Calculated properties

Crystal	Symmetry	Method	Volume-specific absorption cross-section σ_abs/V of a small sphere in H₂O (400–700 nm) [μm²/μm³]	Volume-specific absorption cross-section σ_abs/V of a small sphere in H₂O (700–1350 nm) [μm²/μm³]
La2Cu2Si3	Cmcm	r2SCAN	13	4.6
Au₈Cu₄Sr	I4/mmm, #139	r2SCAN	25	3.0
Pd₄Mo	I4/m, #87	r2SCAN	7.2	2.6
Pt₆MgGe	P4/mmm, #123	r2SCAN	9.6	3.2
SnZn₂Au₄Cu	R3̄m, #166	r2SCAN	15	1.5
CuYKSe₃	P2₁/m, #11	r²SCAN+rVV10	4.5	10
Y3Ni4	Cmcm	r2SCAN	16	4.5
Pt₆RhMo₂	C2/m, #12	r2SCAN	6.8	2.2